1. Pt2Co3 (P-3m1, no. 164): PBEsol magnetic moment 1.08 μB per atom